Compound  Space group  System  Method  Remark  top zone-centre optical mode [cm^-1]
cubic MgLi3  Pm-3m  cell parameters taken from MgGa3  PET-OMat-S (machine-learned potential)  without LO-TO splitting  366
NbPt2Ni  I4/mmm  -  DFT (PBEsol)  without LO-TO splitting  209
Mg3Pt2Ga4  C2/m  -  PET-OMat-S (machine-learned potential)  without LO-TO splitting  258
hexagonal YAgSi  P63/mmc  -  DFT (PBEsol)  without LO-TO splitting  312
orthorhombic MoSn2  Fddd  -  SevenNet-0 (machine-learned potential)  without LO-TO splitting  195
Sc2In3YN6  P3m1  -  N12  without LO-TO splitting  594
Al3BN3Sb  Amm2  -  MACE-MPA-0 (machine-learned potential)  without LO-TO splitting  1007
RuRhCo  Pmm2  -  PET-OMat-S (machine-learned potential)  without LO-TO splitting  213
rhombohedral ScVB2O6  R-3  -  PET-OMat-S (machine-learned potential)  without LO-TO splitting  1175
cubic Mn2CoMg  F-43m  -  SevenNet-0 (machine-learned potential)  not the ground state; without LO-TO splitting  263
Ba2NiO3F  P4/nmm  -  DFT (PBEsol)  without LO-TO splitting  511
monoclinic Sc2InAuSe4  P2/m  -  PET-MAD-S 1.6 (machine-learned potential)  without LO-TO splitting  291
triclinic C6H12N2S4  P-1  1 GPa  MACE-MPA-0+D3(BJ) (machine-learned potential)  doubtful: it relaxed to a cell whose proportions differ from the given one's by over 8%; without LO-TO splitting  3192
CaLi2Ga  Fm-3m  -  hybrid DFT (HSE06)  without LO-TO splitting  326
orthorhombic Sc5SbBi4  Immm  -  PET-OMat-S (machine-learned potential)  without LO-TO splitting  196
triclinic C2Cl16Si6  P-1  -  rVV10  without LO-TO splitting  820